Simulation summary

crystal & symmetry & case & theory & remark & result \\
\hline
Pb2Si3Ge5 & R3m & - & PBEsol & - & density of states within about 0.2 eV of the Fermi level 0.154 states/eV per atom; shear modulus (Hill average) 29.22 GPa; Young's modulus (Hill average) 75.00 GPa; elastic constant C11 98.80 GPa; elastic constant C12 37.99 GPa; elastic constant C13 34.07 GPa \\
BaPdSiGe2 & I4mm & +2% biaxial strain in the (100) plane & r²SCAN & - & density of states within about 0.2 eV of the Fermi level 0.376 states/eV per atom; energy relative to the unstrained cell 6.083 meV/atom; mean in-plane stress, positive in tension 2.190 GPa \\
Ag$_2$AuIn & Pmmm & - & OFR2 & - & density of states within about 0.2 eV of the Fermi level 0.281 states/eV per atom; mean Fermi velocity 12.35 10⁵ m/s \\
BaF$_6$W & Fm-3m & under uniaxial strain of -2% in the [001] direction & r²SCAN+rVV10 & doubtful: the average over energy may be far from the value at the Fermi level itself, and can even change the other way & density of states within about 0.2 eV of the Fermi level 1.947 states/eV per atom \\
Hf$_2$MoRu & P4/mmm & - & vdW-DF-cx & - & density of states within about 0.2 eV of the Fermi level 0.978 states/eV per atom; mean Fermi velocity 4.605 10⁵ m/s \\
NiRu$_2$W & I4/mmm & - & LDA & - & density of states within about 0.2 eV of the Fermi level 1.020 states/eV per atom; mean Fermi velocity 4.094 10⁵ m/s \\
CGeSi$_2$ & P6$_3$mc & - & rMGGAC & - & density of states within about 0.2 eV of the Fermi level 0.116 states/eV per atom \\
InBi & P4/nmm & +0.75% shear strain between [100] and [001] & WC & - & density of states within about 0.2 eV of the Fermi level 0.272 states/eV per atom; mean Fermi velocity 6.580 10⁵ m/s \\
ScTi$_3$ & P6$_3$/mmc & - & HSE06 & - & density of states within about 0.2 eV of the Fermi level 0.595 states/eV per atom \\
Al$_3$Rh$_2$Ti & P4/mmm & - & r²SCAN & - & density of states within about 0.2 eV of the Fermi level 0.383 states/eV per atom \\
ZrRh3 & Pm-3m & on the lattice of TiRh3 & HSE06 & - & density of states within about 0.2 eV of the Fermi level 0.520 states/eV per atom; mean Fermi velocity 6.635 10⁵ m/s \\
N$_3$RuZr$_2$ & P-3m1 & constrained to the Zr$_2$NbN$_3$ lattice & r²SCAN & - & density of states within about 0.2 eV of the Fermi level 0.327 states/eV per atom; Drude plasma energy (mean over directions) 4.461 eV; Drude plasma energy (in the basal plane) 4.523 eV; Drude plasma energy (along c) 4.336 eV; resistivity times mean free path, ρλ (mean over directions) 13.78 10⁻¹⁶ Ω m²; resistivity times mean free path, ρλ (in the basal plane) 13.88 10⁻¹⁶ Ω m² \\
HfTi3Zr4N2 & Fmmm & - & r²SCAN+SOC & - & density of states within about 0.2 eV of the Fermi level 0.867 states/eV per atom \\
AgPt & P4/nmm & - & MS1 & - & density of states within about 0.2 eV of the Fermi level 0.894 states/eV per atom; mean Fermi velocity 3.980 10⁵ m/s \\
ordered ScTe$_{0.5}$Se$_{0.5}$ & P6$_3$/mmc & - & r²SCAN & - & density of states within about 0.2 eV of the Fermi level 0.411 states/eV per atom \\
BaPd2Sn2 & C2/m & +2.4% uniaxial strain along [100] & r²SCAN+SOC & - & density of states within about 0.2 eV of the Fermi level 0.512 states/eV per atom \\